DFT results

| crystal | case | theory | remark | result |
|---|---|---|---|---|
| hydroxylated monoclinic HfO₂(1̄11) surface (2.3 terminal OH/nm², 2.3 bridging OH/nm²) | C atom (bonded to 2 H and 2 F) of intact adsorbed CH2F2, coverage 0.76 per nm² | r2SCAN ΔSCF on r2SCAN+rVV10 geometries | its lab check passed, but had no case like this; less sure, as electrons probably drifted into a level that the hole pulls down | EB(C 1s) (adsorbate-free surface E_vac = 0, calibrated to one experimental line) 295.19 eV |
| a-Al₂O₃ (7.2 OH/nm²) | C atom (in C12H33N4Zr; bonded to 3 H and N; one of 4 alike) of reacted Zr(NEtMe)4 (turned into C12H33N4Zr (with H from the slab, on O)), coverage 0.45 per nm² | r2SCAN ΔSCF on r2SCAN+rVV10 geometries | its lab check passed, but had no case like this; one small patch, and a learned potential made the glass; the surface is metastable, as it has a lower form; other products may be lower | EB(C 1s) (adsorbate-free surface E_vac = 0, calibrated to one experimental line) 290.84 eV |
| α-cristobalite SiO₂ (101) with silanol number αOH = 4.9 nm⁻² (single silanols) | C atom (in C12H14O3Y; bonded to 3 C and Y; C-C 1.41 to 1.50 Å, C-Y 2.69 Å) of the adsorbed product of the step O-Y(MeCp)2* + O3 → O-Y(MeCp)(MeCpO3)* (earlier: Y(MeCp)3 binds at O-H and loses MeCp as MeCpH), coverage 0.61 per nm² | HSE06 ΔSCF on r2SCAN+rVV10 geometries | its lab check passed, but had no case like this; the product may have lower forms | EB(C 1s) (adsorbate-free surface E_vac = 0, calibrated to one experimental line) 289.64 eV |
| bare (0001) face of beta-Si₃N₄ | C atom (bonded to 3 H and N; C-N 1.44 Å; one of 2 alike) of intact adsorbed Ti(NMe2)4, coverage 0.67 per nm² | r2SCAN ΔSCF on r2SCAN+rVV10 geometries | its lab check passed, but had no case like this; the surface is metastable, as it has a lower form; at best metastable, as a reacted form is lower | EB(C 1s) (adsorbate-free surface E_vac = 0, calibrated to one experimental line) 292.60 eV |
| hydroxylated (001) face of anatase-phase TiO₂ bearing 4.7 terminal OH groups per square nanometer | C atom (in C7H18NSi, which has no bond to the surface; bonded to 3 H and Si; C-Si 1.85 Å; one of 2 alike) of reacted trimethyl(pyrrolidino)silane (turned into C7H18NSi (with H from the slab, with no bond to the surface)), coverage 0.78 per nm² | PBEsol ΔSCF on r2SCAN+rVV10 geometries | its lab check passed, but had no case like this; the real surface's full reconstruction is left out; other products may be lower | EB(C 1s) (adsorbate-free surface E_vac = 0, calibrated to one experimental line) 290.35 eV |
| 0.25 ML O(hcp)/Ru(0001)-(2×2) | C atom (bonded to H, 2 C and Pt) of intact adsorbed Pt(MeCp)Me3, coverage 0.99 per nm² | RPBE ΔSCF on r2SCAN+rVV10 geometries | its lab check passed, but had no case like this; partly dissociated, with a bond stretched by over 18% | C 1s binding energy (referenced to the Fermi level, calibrated to one measured line) 283.65 eV |
| bare Ir(111) | C atom (in CO; bonded to O, and to Ir of the surface; one of 2 alike) of reacted dicobalt hexacarbonyl tert-butylacetylene (split into C10H9Co2O4 (on Ir), 2 × CO (on Ir) and H (on Ir)), coverage 0.63 per nm² | PBEsol ΔSCF on r2SCAN+rVV10 geometries | its lab check passed, but had no case like this; other products may be lower | C 1s binding energy (referenced to the Fermi level, calibrated to one measured line) 286.29 eV |
| hydroxylated wurtzite ZnO(0001), with 5.6 bridging OH per nm² | C atom (in C2H5OZn; bonded to 2 H, O and C) of the adsorbed product of the step O-ZnEt* + N2O → O-Zn(OEt)* + N2 (earlier: ZnEt2 binds at O-H and loses Et as C2H6), coverage 0.92 per nm² | r2SCAN ΔSCF on r2SCAN+rVV10 geometries | its lab check passed, but had no case like this; the slab has an unscreened polarization field; the slab's own field lowers the top's lines by roughly 0.2 eV against the substrate's; the product may have lower forms | EB(C 1s) (adsorbate-free surface E_vac = 0, calibrated to one experimental line) 289.27 eV |